First-principles data

HSE predicts that H interstitial in a stack of monoclinic HfO2(010) between two TiN(001) electrodes with 3.7 more O per nm² (9.4×10¹³ defects/cm² in monoclinic HfO2, 5.6 Å from the electrode's outermost atomic layer at interface 1) (remark: one site in one model; includes a wider rearrangement of the stack; only one void was searched; not checked against measurements) has a formation energy at the metal gate Fermi level, chemical potential from H2 molecules of 0.93 eV.
GGA-PBEsol predicts that interstitial F in a stack of amorphous HfO2 and amorphous SiO2 between TiN(001) electrodes with 1.7 more O per nm² (2.0 Å from the electrode's outer plane at interface 2 (with the amorphous SiO2), 8.6×10¹³ per cm²) (remark: one site in one model; not checked against measurements) has a formation energy at the metal gate Fermi level, chemical potential from F2 molecules of -3.75 eV.
HSE predicts that Si replacing Ta in the TiN(001) / a-Ta2O5 / TiN(001) stack with 5.2 O atoms per nm² in excess (2.7 angstrom from the electrode's outer atomic plane at interface no. 1, bonding partners 1 N and 6 O, 8.6×10¹³ per square centimetre) (remark: one site in one model; a hybrid's energy for a metal is a doubtful reference; not checked against measurements) has a formation energy at the electrode's Fermi level (against Si and bcc Ta) of 1.70 eV.
r²SCAN predicts that an O vacancy in a Ti3AlC(001)/monoclinic HfO2(001)/Ti3AlC(001) stack (N = 7.5×10¹³ cm⁻², m-HfO2 site coordinated to 4 Hf, 4.1 Å from the electrode's outermost plane at interface 1) (remark: one site in one model; not checked against measurements) has a formation energy at the metal gate Fermi level, chemical potential from O2 molecules of 6.26 eV, an energy cost of moving oxygen from this site to an interstitial site deep in the electrode (negative when favourable) of 2.09 eV, an oxygen scavenging energy of this site, with the O filling an existing C vacancy of the electrode (negative = favorable) of 0.63 eV and an energy change on moving this site's O atom to the closer interface (negative if energetically favorable) of 0.67 eV.
HSE gives V_O in the a-Al2O3/W(110) stack (two W(110) electrodes, O excess of 6.2 nm⁻²) (in a-Al2O3, 5.7 Å from the outermost atomic plane of the electrode at interface 2, coordinated by 3 Al, 8.8×10¹³ cm⁻²) (remark: one site in one model; not checked against measurements) a formation energy at the metal gate Fermi level, chemical potential from O2 molecules of 6.56 eV, an energy cost of moving oxygen from this site to an interstitial site deep in the electrode (negative when favourable) of 7.32 eV and an energy change on moving this site's O atom to the closer interface (negative if energetically favorable) of 2.68 eV.